| crystal | space group | case | theory | remark | enthalpy of formation [eV per atom] |
|---|---|---|---|---|---|
| BaSrZr₂As₄ | P3̄m1 | superlattice, 2/2 stacking | r2SCAN | - | -1.4 |
| V₂Ru₃Ir₃ | R3̄m | superlattice, 1/1 stacking | AM05 | doubtful: it includes the strain energy of another functional's geometry | -0.3 |
| Nb₂WAl | P4/mmm | - | r2SCAN | - | -0.1 |
| Cu2SiGeAs2Te2 | R3m | 1 + 1 superlattice | PET-OMat-S (machine-learned potential) | - | 0.0 |